[r²SCAN+rVV10] polar orthorhombic (Pca21) ZrO2 with Tm on 12.5% of the cation sites and compensating vacancies on 3.12% of the O sites, stress-free, one quasi-random Zr28Tm4O62 cell: effective coordination number (ECN) of Tm = 6.7, mean bond length at Tm sites = 2.262 Å, effective coordination number (ECN) of Zr = 6.5, mean bond length at Zr sites = 2.139 Å, effective coordination number (ECN) of O = 3.4, mean bond length at O sites = 2.151 Å
[r²SCAN+rVV10] Pca2₁ ZrO2 with 18.8% Tm on cation sites, compensated by vacancies on 4.69% of O sites, unstressed, disorder represented by a single Zr26Tm6O61 quasirandom cell (remark: the polar phase is strongly distorted): effective coordination number (ECN) of Tm = 6.8, mean bond length at Tm sites = 2.282 Å, effective coordination number (ECN) of Zr = 6.5, mean bond length at Zr sites = 2.137 Å, effective coordination number (ECN) of O = 3.4, mean bond length at O sites = 2.157 Å